DFT results

[HSE] Ti replacing Hf in the TiN(001)/m-HfO₂(010)/TiN(001) stack with 7.5 additional O per square nanometre, 2.9 Å from the outermost electrode plane at interface 1, site bonded to 7 O, 9.4×10¹³ cm⁻² (remark: one site in one model; far spins add noise; a hybrid's energy for a metal is a doubtful reference; not checked against measurements): formation energy at the electrode's Fermi level (against hcp Ti and hcp Hf) = 1.18 eV